Computed values

DFT (LDA) run on A15 Nb3Sn (space group Pm-3n), +0.8% uniaxial strain along [001] finished: DOS near E_F (about ±0.2 eV) = 1.422 states/eV per atom
WC run on CaPtPb2O6 (space group Cmmm), +3% uniaxial strain along [100] (remark: doubtful: the average over energy may be far from the value at the Fermi level itself, and can even change the other way) finished: DOS near E_F (about ±0.2 eV) = 0.252 states/eV per atom
r²SCAN+D3(BJ)+SOC run on BaCa4Cd (space group #123), ε_biax = +1.5% in the (001) plane finished: DOS near E_F (about ±0.2 eV) = 0.978 states/eV per atom, E_strain = 1.374 meV per atom, ⟨σ_∥⟩ (tension positive) = 0.369 GPa
DFT-HSE06 run on Nb4AsP3 (space group C2) finished: DOS near E_F (about ±0.2 eV) = 0.081 states/eV per atom, G_H = 115.0 GPa, isotropic Young's modulus in the Voigt–Reuss–Hill (VRH) scheme = 290.0 GPa, ν_H = 0.261, polycrystalline P-wave velocity = 7.135 km/s, transverse acoustic velocity v_T in polycrystalline form = 4.059 km/s